DFT results

As measured, Hg2Ta2O7 (Fd-3m) has a band gap of 1.8 eV. HSE gives Hg₂Ta₂O₇ (C2/c, No. 15) a theoretical E_g^dir of 2.80 eV and a theoretical electronic band gap E_g with SOC included of 2.71 eV. r²SCAN predicts that Cd₂SiF₆ (R3m, No. 160) has a ΔH_f of -2.64 eV per atom. DD-r2SCANH with spin-orbit coupling gives Re₂O₅(SO₄)₂ (Pbcm, No. 57) a DD-r2SCANH minimum direct gap minus fundamental gap of 0.00 eV. r²SCAN gives Nd₂Ti₂O₇ (neodymium dititanate) (P2₁/c, No. 14) (remark: 4f moments left out) a net magnetization of 0.00 μB per atom. PET-MAD, harmonic (on a structure that the potential relaxed and DFT didn't) gives LaPd₂Pt₂Au (Cmmm, No. 65) (element: La) a frequency of the softest zone-centre optic mode with a machine-learning interatomic potential (negative when imaginary) of 35 cm⁻¹, a maximum phonon frequency at Γ from a machine-learned interatomic potential (no NAC) of 238 cm⁻¹, a lowest phonon frequency at cell-doubling wavevectors from a machine-learning potential (negative if imaginary) of 11 cm⁻¹, a largest imaginary phonon frequency from a machine-learning potential (given as negative, 0 if none) of 0 cm⁻¹, a maximum phonon frequency (machine-learning potential) of 248 cm⁻¹ and an average phonon frequency from a machine-learning interatomic potential of 106 cm⁻¹. r2SCAN+D4 predicts that LiNbOCl₄ (C2, No. 5) has a V/N of 21.5 Å³ per atom. HSE gives Hg₂WO₄ (mercurous tungstate) (C2/c, No. 15) a theoretical E_g^dir of 2.94 eV. perturbation theory (r2SCAN) predicts that CaLaReH₆ (F4̄3m, No. 216) (temperature: 300, bands: hse06, carriers: holes, doping: 19) has a high-frequency dielectric constant used as input to AMSET of 6.0. r2SCAN+rVV10 gives Sr₂Cu₆P₅ (I4/mmm, No. 139) a spin polarization of the current (negative for minority spin) of 0.0 %, a v_F (rms) of 5.56 10⁵ m/s, a minimum plasma frequency over all directions of 2.63 eV, a ρλ of 29.8 10⁻¹⁶ Ω m², a best-axis resistivity scaling figure of merit ρ_0 × λ of 26.3 10⁻¹⁶ Ω m² and a ρλ figure of merit along the least favorable axis of 40.3 10⁻¹⁶ Ω m². r2SCAN+rVV10 gives NaTh₂As₃ (Immm, No. 71) a crystallographic density D_x of 7.14 g/cc, a formation energy ΔE_cp relative to the most competing phases of 31 meV per atom and an E_coh of 5.15 eV per atom. r2SCAN+rVV10 gives TlCu₂S₂ (I4/mmm, No. 139) a ΔH_f of -0.35 eV per atom. Experiment gives GaN (P63mc) a hole mass of 0.8 m_e (hexagonal, 300 K). a calculation of effective masses (r2SCAN on HSE06's structure, without spin-orbit coupling) predicts that GaN (gallium nitride) has a hole effective mass in the lightest direction of 1.48 m₀, a largest principal effective mass of holes of 1.60 m₀, an energy separation between the highest and second-highest valence bands at the VBM k-point of 0.00 eV, a closest approach in energy of the next band to the lowest conduction band in the vicinity of the CBM of 2.36 eV and a minimum VB1–VB2 splitting over states near the VBM of 0.00 eV. r²SCAN gives LiMg₄Sb₃ (R3̄m, No. 166) an electron effective mass of 0.30 m₀. r²SCAN gives GdCo₂B₂C (I4/mmm, No. 139) a net magnetization of 0.00 μB per atom. In experiments on MgF2 (P42/mnm), the size of the birefringence is 0.012 (single crystal, at 589.3 nm) and the refractive index is 1.35 (at 4000 nm). r2SCAN, of the electrons alone, at long wavelengths predicts that MgF2 (I4/m) has a birefringence of 0.025 and a RI of 1.325. r2SCAN+rVV10 gives phosgenite-type lead bromocarbonate a ΔH_f of -1.37 eV per atom. r²SCAN predicts that Nowotny–Juza LiCdP has an electronic part of the relative permittivity (ε_el) of 9.22, a lowest optical phonon frequency of 207 cm⁻¹, a max. Gamma-point phonon frequency (incl. LO/TO splitting) of 352 cm⁻¹ and an in-phase vibration frequency of Li and its periodic replicas of 289 cm⁻¹. r²SCAN predicts that V4AlGeC2 (P-3m1) has a ΔH_f of -0.56 eV per atom. r²SCAN gives Na2MgCdF6 (R3) a net magnetization of 0.00 μB per atom. r²SCAN gives tetragonal sodium alanate (temperature: 300) a r2SCAN Boltzmann-transport lattice thermal conductivity κ_l along the best-conducting direction at 300 K of 3.06 W m⁻¹ K⁻¹, a direction-averaged phonon thermal conductivity of the isotopically pure crystal at 300 K from the Boltzmann transport equation with r2SCAN of 2.85 W m⁻¹ K⁻¹, a four-phonon contribution to the total scattering rate of heat-carrying phonons at 300 K (BTE, r2SCAN) of 21 %, a mean free path above which phonons carry half of the heat at 300 K (Boltzmann transport, r²SCAN) of 6.1 nm, a κ_lat along the a axis at 300 K from the phonon Boltzmann equation in r2SCAN of 3.06 W m⁻¹ K⁻¹ and a lattice thermal cond. κ_latt ∥ b (T = 300 K, r2SCAN, Boltzmann eq.) of 3.06 W m⁻¹ K⁻¹. PBEsol, fully quasi-harmonic predicts that ZrNbC₂ (R3̄m, No. 166) has an average linear CTE at 300 K from full quasi-harmonic PBEsol calculations of 5.8 ppm/K. r²SCAN gives TiPdP (Pnma, No. 62) a v_F (rms) of 2.40 10⁵ m/s. r²SCAN predicts that La₂O₂Te (lanthanum oxytelluride) (I4/mmm, No. 139) has an electronic part of the relative permittivity (ε_el) of 6.17, a lowest zone-center optical phonon frequency of 72 cm⁻¹ and a max. Gamma-point phonon frequency (incl. LO/TO splitting) of 522 cm⁻¹. strained cells' levels (r2SCAN, without spin-orbit coupling) gives HfGeTe₄ (Cmc2₁, No. 36) (temperature: 600, bands: hse06, carriers: holes, doping: 19) a deformation potential constant for holes of 1.4 eV. GGA-PBE predicts that Th₂Pt₂Te (I4/mmm, No. 139) has a ΔH_f of -1.04 eV per atom. GGA-PBEsol gives NaTi₂N₃ (P3̄m1, No. 164) a V/N of 10.4 Å³ per atom. r2SCAN+rVV10 gives SrHg3 (P4/mbm) a spin polarization of the current (negative for minority spin) of 0.0 %, a v_F (rms) of 7.41 10⁵ m/s, a minimum plasma frequency over all directions of 4.69 eV, a ρλ of 14.8 10⁻¹⁶ Ω m², a best-axis resistivity scaling figure of merit ρ_0 × λ of 12.0 10⁻¹⁶ Ω m² and a ρλ figure of merit along the least favorable axis of 16.8 10⁻¹⁶ Ω m². r2SCAN+rVV10 gives LaPo (lanthanum polonide) (P6̄m2, No. 187) a net magnetization of 0.45 μB per atom. PBEsol, for the best-conducting or the mean polarisation predicts that ScZnGeP (P4/nmm) (wavelength: 1550, thickness: 10) has a lowest plasmon energy for the electric field along the most conductive direction or averaged over directions of 17.03 eV. HSE gives FrLaO₂ (I4̄2d, No. 122) a theoretical E_g^dir of 3.40 eV. linear response in PBEsol gives Nb₂Cd (Fmmm, No. 69) an electron-phonon coupling constant λ of 0.65. DD-r2SCANH with spin-orbit coupling gives HgAl₂Te₄ (P4̄2m, No. 111) a DD-r2SCANH minimum direct gap minus fundamental gap of 0.00 eV.